{"formula": "BaHfBi2", "sg": "R-3m", "xc": "MS-PBEl", "calculated band gap [eV]": 0.00}
{"formula": "KLiMgSe2", "sg": "I-4m2", "xc": "r2SCAN0", "calculated band gap [eV]": 4.45}
{"formula": "V2MoCr", "sg": "F-43m", "case": "+3% biaxial strain in the (001) plane", "xc": "HSE12s", "calculated band gap [eV]": 0.00}
{"formula": "GeC (germanium carbide)", "sg": "P-6m2", "case": "-2% biaxial strain in the (0001) plane", "xc": "HSEsol", "calculated band gap [eV]": 1.08}
{"formula": "ordered W0.5Mo0.5S1.5Te0.5", "sg": "P3m1", "xc": "HSE06+D3(BJ)", "calculated band gap [eV]": 0.56}
{"formula": "Cd3Hg2S5", "sg": "R3m", "case": "-2% uniaxial strain along [0001]", "xc": "PBEsol+D3", "calculated band gap [eV]": 0.42}
{"formula": "GeSiO4", "sg": "I41md", "case": "-2% uniaxial strain along [110]", "xc": "evGW@r2SCAN", "calculated band gap [eV]": 6.82}
{"formula": "GaB3Sb2As2", "sg": "Cm", "case": "+2% uniaxial strain along [010], other dimensions held", "xc": "DFT (r2SCAN)", "remark": "doubtful: the gap is so narrow that the bands may be crossed or inverted", "calculated band gap [eV]": 0.12}
{"formula": "ordered Mg0.5Cd0.25Zn0.25Te0.5Se0.5", "sg": "Pmm2", "xc": "LDA (VWN)", "calculated band gap [eV]": 1.04}
{"formula": "CaZnOSe", "sg": "P63mc", "xc": "DD-PBE0+SOC", "calculated band gap [eV]": 3.39}
{"formula": "fluorite-type cobalt disilicide", "case": "+2.25% shear strain between [110] and [001]", "xc": "AM05", "calculated band gap [eV]": 0.00}
{"formula": "monoclinic aluminum orthoniobate", "case": "+3% uniaxial strain along [010]", "xc": "PBE0+SOC", "calculated band gap [eV]": 5.79}
{"formula": "SrCa5P3At3", "sg": "Cm", "case": "at 6 GPa", "xc": "DD-r2SCANH", "calculated band gap [eV]": 2.56}
{"formula": "CrAl4", "sg": "Im-3m", "xc": "WC", "remark": "doubtful: the gap is so narrow that the bands may be crossed or inverted", "calculated band gap [eV]": 0.11}
{"formula": "ordered Cs0.5Rb0.5Te", "sg": "Pmc21", "xc": "hybrid DFT (HSE06)", "calculated band gap [eV]": 1.74}
{"formula": "AgRhSe2", "sg": "R-3m", "case": "on the lattice of NaRhSe2", "xc": "hybrid DFT (HSE06)", "calculated band gap [eV]": 0.68}
{"formula": "MgSnO3", "sg": "P21/m", "case": "-3% biaxial strain in the (001) plane", "xc": "HSE06+D3(BJ)", "calculated band gap [eV]": 3.21, "measured": "MgSnO3 (phase not stated): optical gap = 3.38 eV (film, direct allowed, spray-deposited from 1:1 Mg:Sn solution, annealed at 500 C, Tauc plot)"}
{"formula": "ordered Ti0.25Zr0.75S0.25Se1.75", "sg": "P3m1", "xc": "HSE06+D3(BJ)", "calculated band gap [eV]": 0.39}
{"formula": "Sr4SSe3", "sg": "P4/mmm", "xc": "evGW0@PBEsol", "calculated band gap [eV]": 3.83}
{"formula": "VCuGa2", "sg": "P4/mmm", "xc": "hybrid DFT (HSE06)", "calculated band gap [eV]": 0.00}
{"formula": "LiHgBiF6", "sg": "P3", "case": "-0.5% uniaxial strain along [0001]", "xc": "HISS", "calculated band gap [eV]": 5.50}
{"formula": "SrMg2Bi2", "sg": "I4/mmm", "case": "+2% biaxial strain in the (001) plane", "xc": "mBJ", "calculated band gap [eV]": 0.34}
{"formula": "C49 zirconium disilicide", "case": "at 12 GPa", "xc": "hybrid DFT (HSE06)", "calculated band gap [eV]": 0.00, "measured": "ZrSi2 (Cmcm) at ambient pressure: band gap = 0 eV (metallic, no gap)"}
{"formula": "ordered BeSiAs0.5P1.5", "sg": "C2", "xc": "DFT (r2SCAN)", "calculated band gap [eV]": 1.29}
{"formula": "ordered In0.5Al0.5P0.5As0.5", "sg": "Pmm2", "xc": "hybrid DFT (HSE06)", "calculated band gap [eV]": 1.64}
{"formula": "CaZnBr2", "sg": "R-3m", "xc": "hybrid DFT (HSE06)", "calculated band gap [eV]": 3.04}
{"formula": "WTaCu2", "sg": "P-6m2", "case": "on the lattice of TiTaCu2", "xc": "hybrid DFT (HSE06)", "calculated band gap [eV]": 0.00}
{"formula": "ordered CdS0.25Se0.75", "sg": "R3m", "case": "+2% biaxial strain in the (0001) plane", "xc": "hybrid DFT (HSE06)", "calculated band gap [eV]": 1.47}
{"formula": "KBC", "sg": "P63/mmc", "xc": "HSEsol", "calculated band gap [eV]": 1.03}
{"formula": "KTaF6 (potassium hexafluorotantalate(V))", "sg": "P42/mcm", "case": "on the lattice of AgTaF6", "xc": "HISS+SOC", "calculated band gap [eV]": 9.65}
{"formula": "CdHgS2", "sg": "R3m", "xc": "HISS", "calculated band gap [eV]": 1.46}
{"formula": "Au4SnSb", "sg": "P4/mmm", "xc": "HISS+SOC", "calculated band gap [eV]": 0.00}